Task: estimate the r2SCAN+rVV10 shifted to the HSE06 gap result for cesium praseodymium titanium sulfide (CsPrTiS4) (P21/m).
Answer: refractive index in the long-wavelength limit 2.26, electronic dielectric constant 5.13, index of refraction n for 589 nm light 2.41, Δn (long-wavelength limit) 0.104, optical birefringence at 589 nm 0.139 and constringence 11

Q: What does r2SCAN give for Ag3Zn2Ga6 (R-3m)?
A: The first-neighbor distance r(Zn–Ga) is 2.66 Å and the first-neighbor distance r(Ag–Ga) is 2.78 Å.

Q: What does r2SCAN+rVV10 give for thallium copper scandium selenide (TlCuScSe3) (P21/m)?
A: The CIELAB lightness L* is 58, the CIE a* is -4, the b* is -7 and the colour coordinate C* (CIELAB) is 8.

Q: What does r2SCAN+U give for zinc nickel iron oxide (ZnNiFe4O8) (R3m)?
A: The mean Zn Bader volume is 10.5 Å3, the mean Ni Bader volume is 8.5 Å3, the mean Fe Bader volume is 8.0 Å3 and the mean O Bader volume is 12.2 Å3.

Q: What does r2SCAN+rVV10 give for rubidium plutonium chloride (Rb3PuCl6) (P21/c)?
A: The atomic volume is 33.9 A^3/atom.

Q: What does r2SCAN give for Ir-193 Moessbauer spectrometry of rubidium iridium hydride (Rb3IrH6) (Fm-3m)?
A: The iridium isomer shift referenced to metallic iridium is -0.02 mm/s and the nuclear quadrupole splitting of Ir is 0.00 mm/s.

Task: estimate the r2SCAN+rVV10 result for C28H14I2N4S12 (P-1).
Answer: average partial charge on carbon by Bader partitioning 0.00 e, average partial charge on hydrogen by Bader partitioning 0.09 e, average partial charge on nitrogen by Bader partitioning -1.31 e, average partial charge on sulfur by Bader partitioning 0.28 e and average partial charge on iodine by Bader partitioning 0.30 e

Q: What does r2SCAN give for RbVO2(SeO4)·3H2O (P21)?
A: The 46 component of the elastic stiffness tensor in Voigt notation is -0.8 GPa.

Q: What does r2SCAN+rVV10 give for copper plutonium sulfide (Cu2PuS3) (P21/m)?
A: The Pu-projected spin moment magnitude from a calculation with spin-orbit coupling is 3.97 μ_B and the net spin magnetic moment including spin–orbit interaction is 3.86 μB per formula unit.

Task: estimate the r2SCAN+rVV10 result for C6H17Cl2N3O5Pt (P-1).
Answer: me* (DOS) 15 m₀, CB effective density of states at 300 K 1.4e+21 cm^-3, energy distance from the lowest conduction band to the next 0.00 eV, mh 16 m₀, mdh* 9.1 m₀ and NV (300 K) 6.9e+20 cm^-3

Task: estimate the r2SCAN + spin-orbit coupling result for KCrP2S7 (C2).
Answer: magnetic anisotropy energy density 0.0051 MJ/m³ and anisotropy energy E_ani 0.0084 meV per magnetic atom

Q: What does r2SCAN give for the Ca-Pt-In-Ga compound Ca2Pt2InGa3 (Cm)?
A: The Pt 5d orbital occupancy per atom is 9.1, the platinum 5d band centre (filled states only, Fermi level at zero) is -3.59 eV, the In 5s orbital occupancy per atom is 1.2, the indium 5s band centre (filled states only, Fermi level at zero) is -5.76 eV, the In 5p orbital occupancy per atom is 2.3 and the indium 5p band centre (filled states only, Fermi level at zero) is -3.01 eV.